r²SCAN gives Ti4TaC4 (C2/m) (face: (3 1 -2), rich: C) an E_surf of the energetically preferred (31−2) termination in the C-rich limit of 2.00 J m⁻² and a work function of the energetically preferred (31−2) termination in the carbon-rich limit of 3.79 eV.